Computed values

PbCa2I6 in P-31m, freestanding sheet, 3 layers by rVV10 => IP 6.4 eV
Ag3MnF7, (010) film, about 11 Å thick (on the ordered crystal's own axes), with Na for the outermost Ag by r2SCAN meta-GGA => IP 5.7 eV
KNOF2 in Pnma, (100)-oriented surface, 13.8 Å film by N12 => IP 6.9 eV
ordered InP0.5As0.5 in Pmn21, (100)-oriented surface, 10.6 Å film by HISS => IP 5.7 eV
LiH2N, Ni substituting for Li in a sheet, 25% Ni by DFT (PBEsol) => IP 4.0 eV
Ge2PtS2Te2, freestanding sheet by SG4 => IP 5.7 eV
SrSiAs2 in I-42d, (110)-oriented surface, 10.1 Å film by HSE06 hybrid DFT => IP 4.6 eV
ordered MoS0.5SeTe0.5, P_Se defect (site 2 of 2) in a sheet, 1 in 12 by HISS (remark: doubtful) => IP 5.5 eV